DFT results

Formula  Space group  Theory  Net moment [μB per atom]
Zn2HfO4  Cc  r2SCAN  0.00